Computed values

Within r2SCAN+U, the (010) surface plane of Fe(TeO3)F (P2_1/c) (F (out of O2F) termination above a half layer of Fe, Te, O, O2F, 2 O (out of O2F) and O, from the bulk band edges) is found to have an ionisation energy of 7.77 eV.

Within HSE06, the (010) surface of AlTiW2O8 (P-1) (ending in 2 O over AlTiO2, from the bulk band edges) is found to have an ionisation energy of 4.40 eV.

Within HSE06, the (100) surface plane of alpha-cristobalite germanium(IV) oxide (P4_12_12) (GeO termination above O, from the bulk band edges) is found to have an ionisation energy of 9.95 eV.

The (111) surface of Sr2GaSbO6 (Fm-3m) (ending in half a plane of Ga over SrO3, from the bulk band edges) was studied in r²SCAN, where its ionisation energy equals 5.06 eV.